Simulation summary

Calculations on the reaction O-H* + SiMe2(nOct)(NMe2) → O-SiMe2(nOct)* + HNMe2 (SiMe2(nOct)(NMe2) = (dimethylamino)dimethyl(octyl)silane) on amorphous HfO₂ surface bearing 6.7 OH groups per nm² (2.39 nm² periodic slab model) with HSE06-D3(BJ)//r2SCAN+rVV10 (remark: r2SCAN+rVV10 missed its lab check on barriers; a lower path may exist; includes a rearrangement of the surface; one patch of a glass that a learned potential made) yield a barrier height measured from the adsorbed state of 1.72 eV. Calculations on the reaction O-H* + InMe3 → O-InMe2* + CH4 (InMe3 = trimethylindium) at a full inhibitor layer of aniline (bound by aniline + OH* → C6H6N* + H2O; 4.5 per nm²), less one molecule per cell, on amorphous Al₂O₃ surface bearing 7.2 OH groups per nm² (10 Pa gas pressure, 1.11 nm² cell) with transition-state theory on optB88-vdW//r2SCAN+rVV10 (remark: not checked against measurements; one patch of a glass that a learned potential made; the slab has a lower form; with estimated vibrations) yield an Arrhenius activation energy at 250 °C, relative to the adsorbed state of 1.39 eV, a lg(k/s⁻¹) for the reaction starting from the adsorbed state, 250 °C of -0.2, a log10(k_rev/s⁻¹) at 250 °C of -4.0 and a lg of the reactive collision probability at the surface at 250 °C of -9.3. With optB88-vdW//r2SCAN+rVV10, we obtain for the reaction Mo(cht)(CO)3 → Mo(cht)(CO)2* + CO* (Mo(cht)(CO)3 = tricarbonyl(cycloheptatriene)molybdenum) at a full inhibitor layer of butanethiol (bound by BuSH → C4H9S* + ½ H2; 6.1 per nm²) on clean W(110) surface (1.48 nm² periodic slab model) (remark: not checked against measurements; from a constrained structure, not a true saddle; the inhibitors move aside, over an unknown barrier) an ETS − E(separated reactants) of 7.56 eV and a ΔETS = ETS(with inhibitor) − ETS(without inhibitor), best site on each surface of 12.38 eV. Calculations on the reaction pyridine → C5H4N* + H* (by C-H scission, on the surface's metal atoms) on clean c-TaN(100), distorted (10 Pa gas pressure, 1.54 nm² cell) with transition-state theory on optB88-vdW//r2SCAN+rVV10 (remark: r2SCAN+rVV10 missed its lab check on sticking probabilities; a structure isn't fully relaxed; assumes that the H is carried off; its electronic state is in doubt; the ideal slab's distortion is peculiar to this cell) yield a log10 of net reaction events per site per second at 150 °C, disregarding competing reactions of 0.6, a log10 of net reaction events per site per second at 250 °C, disregarding competing reactions of 3.2, a log10 of net reaction events per site per second at 350 °C, disregarding competing reactions of 4.3 and a log10 of net reaction events per site per second at 450 °C, disregarding competing reactions of 4.3. With transition-state theory on r2SCAN+rVV10, we obtain for the reaction Si(NCO)4 → Si(NCO)3* + NCO* at a full inhibitor layer of aniline (bound by aniline → C6H6N* + ½ H2; 2.6 per nm²), less one molecule per cell, on clean Mo(110) surface (10 Pa gas pressure, 1.54 nm² cell) (remark: not checked against measurements; the product can fall back, so it assumes a further step that takes 1 s; with estimated vibrations) a log10 of net reaction events per site per second at 150 °C, disregarding competing reactions of 2.4, a log10 of net reaction events per site per second at 250 °C, disregarding competing reactions of 1.9 and a log10 of net reaction events per site per second at 350 °C, disregarding competing reactions of 1.6. With transition-state theory on rev-vdW-DF2//r2SCAN+rVV10, we obtain for the reaction C5H13O2Si* + H2O → C5H14O3Si + H* at a full inhibitor layer of trimethoxy(propyl)silane (bound by Si(nPr)(OMe)3 + H* → SiC5H13O2* + CH4O; 1.8 per nm²) on TiN(111) with θ(O) = 1 at the next N sites and θ(H) = 1/3 on top of the O (10 Pa gas pressure, 1.62 nm² cell) (remark: r2SCAN+rVV10 missed its lab check on layers' densities and losses; other bonds change too; with estimated vibrations) a lg(k/s⁻¹) for the reaction starting from the adsorbed state, 250 °C of -12.1. Calculations on the reaction Hf(NMe2)4 → C8H23HfN4* + H* (by C-H scission; Hf(NMe2)4 = tetrakis(dimethylamido)hafnium) at a full inhibitor layer of benzenethiol (bound by PhSH → C6H5S* + ½ H2; 1.9 per nm²), less one molecule per cell, on clean Ru(0001) surface (1.57 nm² periodic slab model) with r2SCAN+rVV10 yield a QTAIM charge of the reacting Ru atom at the transition state of 0.07 e, a QTAIM charge of the reacting C atom at the transition state of 0.22 e and a QTAIM charge of the reacting H atom at the transition state of -0.03 e. With rev-vdW-DF2//r2SCAN+rVV10, we obtain for the reaction Ge-H* + MoOCl4 → Ge-(MoOCl4·H)* on Ge(100) (2×1) reconstructed surface with every dimer atom capped by one H (1.28 nm² periodic slab model) (remark: r2SCAN+rVV10 missed its lab check on barriers; a higher saddle may lie on the way) an ETS − E(separated reactants) of 0.06 eV. With rev-vdW-DF2//r2SCAN+rVV10, we obtain for the reaction [C2H4S2]H* + HfCl4 → [C2H4S2]HfCl3* + HCl at a full inhibitor layer of 1,2-ethanedithiol (bound by ethanedithiol → C2H5S2* + ½ H2; 6.1 per nm²) on bare Cu(111) (1.48 nm² cell) (remark: not checked against measurements) a ΔEr for forming the adsorbed products from the non-interacting reactants of -0.02 eV. With r2SCAN+rVV10, we obtain for the reaction Hf(NEtMe)4 → C12H31HfN4* + H* (by C-H scission; Hf(NEtMe)4 = tetrakis(ethylmethylamido)hafnium) on bare W-terminated WC(0001) (0.88 nm² periodic slab model) (remark: crowded by its periodic images) a C–H separation at the saddle point for the bond that breaks of 1.45 Å, a lower limit of the transition-state imaginary frequency of 1089 cm⁻¹ and a zero-point correction to the activation energy measured from the separated reactants of -0.16 eV. With transition-state theory on optB88-vdW//r2SCAN+rVV10, we obtain for the reaction O-H* + Al(iBu)3 → O-Al(iBu)2* + isobutane (Al(iBu)3 = triisobutylaluminium) at a full inhibitor layer of (dimethylamino)trimethylsilane (bound by SiMe3(NMe2) + H* → SiC3H9* + C2H7N; 0.7 per nm²) on methylated amorphous SiO2 (a model of SiOCH), with 2.8 Si-CH3 and 1.4 OH per nm² (1.45 nm² cell, gas at 10 Pa) (remark: not checked against measurements; one patch of a glass that a learned potential made; the slab may have a lower form; with estimated vibrations) a log10 of net reaction events per site per second at 150 °C, disregarding competing reactions of -8.0, a log10 of net reaction events per site per second at 250 °C, disregarding competing reactions of -7.2 and a log10 of net reaction events per site per second at 350 °C, disregarding competing reactions of -6.6. With r2SCAN+rVV10, we obtain for bis(ethylcyclopentadienyl)ruthenium adsorbed on a full inhibitor layer of butylphosphonic acid (bound by BuPO3H2 → PC4H10O3* + ½ H2; 5.4 per nm²) on clean Co(0001) surface (1.47 nm² periodic slab model) a min. d(H···H) between adsorbate and inhibitor of 2.07 Å, a precursor Ru height above the top non-hydrogen atom of the undisturbed layer of 4.3 Å and a net charge of the adsorbed molecule by Bader charge analysis of 0.00 e. Calculations on the reaction O-H* + Ru(dmbd)(CO)3 → O-Ru(CO)3(dmbd·H)* (Ru(dmbd)(CO)3 = tricarbonyl(2,3-dimethylbutadiene)ruthenium) on amorphous InGaZnO4 with 6.9 OH per nm² (1.16 nm² cell) with HSE06-D3(BJ)//r2SCAN+rVV10 (remark: r2SCAN+rVV10 missed its lab check on barriers; a lower path may exist; one patch of a glass that a learned potential made; the slab has a lower form) yield a barrier height measured from the adsorbed state of 1.81 eV and an ETS − E(separated reactants) of 0.85 eV. Calculations on the reaction Ru(C6H6)(chd) → Ru(C6H6)* + chd* (Ru(C6H6)(chd) = (benzene)(1,3-cyclohexadiene)ruthenium) on bare TiSi₂(001) in the C54 phase (1.57 nm² periodic slab model) with r2SCAN+rVV10 (remark: this method missed its lab check on barriers; from a constrained structure, not a true saddle; the slab has a lower form) yield an ETS − E(separated reactants) of -2.22 eV. Calculations on the reaction Mo(NtBu)2(NMe2)2 → Mo(NtBu)2(NMe2)* + NMe2* (Mo(NtBu)2(NMe2)2 = bis(tert-butylimido)bis(dimethylamido)molybdenum) on wurtzite CoO(0001) with 5.7 bridging OH per nm² (a model of cobalt's native oxide) (1.40 nm² cell) with HSE06-D3(BJ)//r2SCAN+rVV10 (remark: not checked against measurements) yield a ΔEr for forming the adsorbed products from the non-interacting reactants of -1.32 eV. Calculations on the reaction O-H* + Ru(EtCp)2 → O-Ru(EtCp)* + EtCpH (Ru(EtCp)2 = bis(ethylcyclopentadienyl)ruthenium) on GaN(0001) surface terminated by OH on three quarters of the top Ga and by H₂O on the remaining quarter (10 Pa gas pressure, 1.05 nm² cell) with transition-state theory on rev-vdW-DF2//r2SCAN+rVV10 (remark: this method missed its lab check on sticking probabilities; a lower path may exist; the polar slab has an unscreened field; the slab has a lower form) yield an Arrhenius activation energy at 250 °C, relative to the adsorbed state of 2.43 eV, a lg(k/s⁻¹) for the reaction starting from the adsorbed state, 250 °C of -11.2, a log10(k_rev/s⁻¹) at 250 °C of 5.3 and a lg of the reactive collision probability at the surface at 250 °C of -23.4. With transition-state theory on rev-vdW-DF2//r2SCAN+rVV10, we obtain for HfCl4 adsorbed on a full inhibitor layer of pyridine (bound by pyridine → C5H4N* + H*; 2.0 per nm²) on amorphous MoO₃, OH coverage 4.1 nm⁻² (native MoOx model) (10 Pa gas pressure, 1.46 nm² cell) (remark: not checked against measurements; its electronic state is in doubt; one patch of a glass that a learned potential made; with estimated vibrations) a base-10 logarithm of the equilibrium fractional coverage of the intact adsorbate at 250 °C, without reactions of 0.0. Calculations on the reaction Ru(cymene)(chd·H)* + H2 → RuH(cymene)* + chd·H2 on amorphous TiO2 with 4.1 OH per nm², carrying the product of O-H* + Ru(cymene)(chd) → O-Ru(cymene)(chd·H)* (1.46 nm² cell) with rev-vdW-DF2//r2SCAN+rVV10 (remark: not checked against measurements; one patch of a glass that a learned potential made) yield a ΔEr for forming the adsorbed products from the non-interacting reactants of 0.40 eV, an energy of the separated products relative to the separated reactants of 1.20 eV, a ΔE_rxn (separated reactants → separated products, surface annealed) of 1.10 eV and a by-product desorption energy of 0.79 eV. With transition-state theory on ωB97M-V//r2SCAN+rVV10, we obtain for the reaction O-H* + HfCp2Cl2 → O-Hf(C5H5)Cl2* + CpH (HfCp2Cl2 = dichlorobis(cyclopentadienyl)hafnium) on hydroxylated monoclinic ZrO₂ (1̄11) surface with a bridging OH density of 4.5 nm⁻² (10 Pa gas pressure, 1.33 nm² cell) (remark: r2SCAN+rVV10 missed its lab check on sticking probabilities; a higher saddle may lie on the way; a lower path may exist; other bonds change too) a log10(k_rev/s⁻¹) at 250 °C of 7.8 and a lg of the reactive collision probability at the surface at 250 °C of -0.8. With transition-state theory on HSE06-D3(BJ)//r2SCAN+rVV10, we obtain for H2O adsorbed on a full inhibitor layer of butanoic acid (bound by nPrCOOH + NH2* → C4H7O2* + NH3; 4.3 per nm²) on amorphous Si3N4 with 4.3 NH2 and 4.3 NH per nm² (1.16 nm² cell) (remark: r2SCAN+rVV10 missed its lab check on layers' densities and losses; one patch of a glass that a learned potential made; the slab has a lower form) an Arrhenius Ea for molecular desorption at 250 °C of 0.54 eV, a log10(k_des/s⁻¹) for molecular desorption at 150 °C of 9.5, a log10(k_des/s⁻¹) for molecular desorption at 250 °C of 10.7, a log10(k_des/s⁻¹) for molecular desorption at 350 °C of 11.5 and a log10(k_des/s⁻¹) for molecular desorption at 450 °C of 12.1.